{"compound": "rhombohedral FeBiO₃", "system": "-1.5% biaxial strain parallel to (0001)", "method": "DFT (PBE)", "remark": "doubtful", "calculated bandgap [eV]": 1.0}